DFT results

DFT-PBEsol run on hydroxylated m-HfO2(-111) (2.3 terminal OH and 2.3 μ-OH per nm²), band of the umbrella of CH3 bonded to C (2 modes per cell) at the reacting site after the step O-H* + GaEt3 → O-GaEt2* + C2H6, lateral cell size 1.3 nm² (remark: not checked against measurements; the product may have lower forms; rough, from few k-points) finished: infrared intensity (per cell, summed over both in-plane directions) = 3.0 km/mol